First-principles data

crystal & symmetry & case & method & result \\
\hline
tetragonal InGa$_{2}$As$_{2}$Sb & I-4m2, #119 & (100) surface, t$_{film}$ = 8.4 Å & HSE12 & ionization potential 5.2 eV \\
PdNi2Si4 & R-3m & (10-11) surface, 12.6 Å film & N12 & work function 4.6 eV \\
Ag2HgO4 & I41/a & Zn substituting for Ag, 1 in 8 & DFT-r2SCAN & net spin moment of the cell 1 μB; largest spin moment on one atom 0.205 μB \\
orthorhombic TiW$_{2}$MoAl$_{12}$ & Pmm2, #25 & - & DFT-r2SCAN & density of states within about 0.4 eV of the Fermi level 0.367 states/eV per atom \\